Compound; Symmetry; Theory; Volume [Å³/atom]
tetragonal GaPt2Hg2; No. 127; PET-OMat-S (machine-learned potential); 19.1